HSE06 run on CaPdAuGa2 (100) surface in P4/nmm, #129, 8.4 Å thick layer finished: calculated E_gap = 0.00 eV
PBEsol run on HfVO4 in Pmmm, #47 finished: calculated E_gap = 0.00 eV
MN12-SX run on BaAgAuF12 in Pmm2, #25 finished: calculated E_gap = 3.41 eV
HSE03 run on MgLaSc2Pd4 (11-20) surface in R-3m, #166, 11.4 Å thick layer finished: calculated E_gap = 0.00 eV